the aqueous cleavage of the Si-H bond of SiH(GeH3)(OH)-H (a cluster model of SiGe) by HF, 3 further explicit waters, etchant at 1 mol/L, associative path by ωB97M-V/SMD//B3LYP-D4 (remark: this method missed its lab check) → gas-phase electronic component of the free-energy barrier at 25 °C 23.0 kJ mol⁻¹, continuum solvation term of the activation Gibbs energy ΔG‡ at 25 °C -1.8 kJ mol⁻¹, zero-point correction to the Gibbs free energy barrier at 25 °C -1.2 kJ mol⁻¹, thermal enthalpy part of the Gibbs energy barrier at 25 °C 0.1 kJ mol⁻¹, entropy term (-TΔS) of the free energy barrier at 25 °C 48.0 kJ mol⁻¹
HCHO* → HCO* + H* on Ru(0001) at a TMM precoverage of 2.9 nm⁻², 1.02 nm² cell, tmm: trimethylenemethane by r2SCAN+rVV10//rev-vdW-DF2 (remark: the same calculation in rev-vdW-DF2 missed its lab check on clean surfaces' barriers) → Ea from the adsorbed reactant 0.20 eV, coverage-induced shift of the transition-state energy from its clean-surface value, both relative to the gas phase 0.36 eV
wurtzite ZnO (space group #186), Cu-Li pair (CuZn–LiZn), charge 0, spin 1, about Cs symmetry, nucleus: O with 1 Cu at 1.92 Å and 3 Zn at 1.98 to 2.00 Å, 1.92 Å from the atom with the most spin by HSE → ¹⁷O A-tensor eigenvalue of smallest magnitude 3.43 MHz, ¹⁷O HFC principal value Aii (second largest in magnitude) -7.71 MHz, principal component of A(¹⁷O) with the largest absolute value -9.19 MHz, core-polarization contribution to the ¹⁷O isotropic hyperfine coupling constant 6.88 MHz
Mn substituting for Cu at the Σ5 (210)[001] symmetric tilt grain boundary in fcc Cu, one Mn atom per 0.14 nm² of boundary, pulled along its normal at 0 K with the lateral lattice held, 30-site bicrystal 3.6 Å across at its narrowest with boundaries 12 Å apart, strain counted from the clean bicrystal's length by r²SCAN (remark: not fully relaxed) → r_void (largest void, to the closest nucleus) at 21% applied strain 2.6 Å, largest lateral relative displacement of neighbouring atom pairs at 21% strain 1.5 Å
amorphous In-Ga-Zn-O (In:Ga:Zn = 10:1:1), O atom (bonded to 3 In and 1 Zn; 3.30 Å from the defect) at interstitial H (charge +1; as a hydroxyl; nearest metals Zn at 2.5 Å, In at 2.8 Å, In at 2.9 Å, In at 3.0 Å and In at 3.0 Å) by r²SCAN (remark: not checked against measurements; a learned potential made the glass; the structure isn't a minimum in HSE06; includes a lasting rearrangement of the glass; without the cell's charged background, about 0.2 eV higher per unit of positive charge; with the core hole its sign may differ) → initial-state O 1s core-level shift (CLS) from the mean O binding energy in the defect-free film 0.07 eV, O 1s binding energy shift in the initial-state approximation, relative to the same atom without the defect -0.18 eV
CH₃CH(CH₃)OH(ads) on Mo(110) with an initial acetylacetonate coverage of 2.3 per nm², 1.75 nm² cell, acac: acetylacetonate by rev-vdW-DF2 (remark: this method missed its lab check on clean surfaces; the layer has a lower arrangement that the search missed; the clean surface's cell may differ in width) → ΔE_ads relative to the clean surface (positive = weaker adsorption) 0.41 eV
AlCl2I adsorbed on Al-terminated D023-ZrAl3(110) by rev-vdW-DF2 (remark: this method missed its lab check) → energy of adsorption (negative = exothermic) -2.37 eV, formation energy referenced to solid Al and gas-phase HCl, HI and H₂ -5.26 eV
zinc-blende ZnS (space group #216), S-site P (PS), net spin 0 μB at charge +1 and 1 μB at charge 0 by HSE (remark: one vibration describes it poorly; such barriers missed their lab check, and real ones can be far lower) → classical barrier to electron trapping by the defect in charge state +1, from configuration-coordinate curves 0.00 eV
pristine β-Ga₂O₃(010), etch step PF3(g) → F (on 2 Ga) + PF2 (on 1 Ga and 1 O), with the surface's Ga-O parted (PF3 breaking its P-F bond), 1.37 nm² cell by r2SCAN+rVV10 (remark: the saddle covers only a later part of the step; the surface is metastable, as it has a lower form) → change in outward dipole moment per cell from the initial surface to the transition state -0.10 e Å
Ga-site-doped GaN (P63mc, [Zr]/([Zr]+[Ga]) = 2.78%, N_Zr = 1.2×10²¹ cm⁻³), periodic array of neutral dopants, at the undoped r2SCAN lattice, no spin-orbit coupling by HSE06 on r2SCAN geometries (remark: this method missed its lab check) → c-axis optical effective mass of the undoped host at the same electron density in the rigid-band approximation 0.413 mₑ, in-plane (⊥ c) electron optical mass for the rigid-band host at equal carrier concentration 0.465 mₑ
Ge(100)-(2×1), with one SH and one H on each dimer, and every SH on the same side of the row, band of the S-H stretch of weakly hydrogen-bonded SH bonded to Ge (2 modes per cell) at the reacting site before the step S-H* + MoO2Cl2 → S-MoO2Cl* + HCl, 1.3 nm² cell by rev-vdW-DF2 → bond length averaged over the stretching bonds 1.362 Å
added nickel atom in amorphous SiO₂ of normal density made by bond switching, charge +2, Fermi level at mid-gap, mean over cells' lowest sites by HSE06 on r2SCAN geometries (remark: not checked against measurements; the glass is a bond-switching model) → incorporation energy relative to an isolated Ni atom -0.66 eV